DFT results

At the r²SCAN level, SnGeO4 (space group Cmmm) (+3% biaxial strain in the (001) plane) shows a volume of 11.2 Å³ per atom. According to HSEsol, MgCdSn2P2As2 (space group P1) (+3% uniaxial strain along [100], other dimensions held) has a lowest optical phonon at the zone centre (negative if imaginary) of 64.73 cm⁻¹.